- alpha-Ti$_{3}$C$_{2}$Si, nitrogen substitutional on carbon ($\mathrm{N_{C}}$), with 8.33% nitrogen: PBEsol density of states within about 0.4 eV of the Fermi level 0.310 states/eV per atom